| Compound | Symmetry | System | Theory | Remark | Result | experimental value |
|---|---|---|---|---|---|---|
| BiSc2Sb | P3m1, trigonal | 4 + 4 superlattice | mBEEF | doubtful: differences from other cells or methods may come from unequal k-meshes, smearings or other settings | average DOS within approximately ±0.4 eV of the Fermi level 0.230 states/eV per atom | - |
| hcp Ta | P6_3/mmc, hexagonal | - | hybrid DFT (HSE06) | - | computed band gap E_g 0.00 eV | Ta (Im-3m): band gap 0 eV (a metal, no gap) |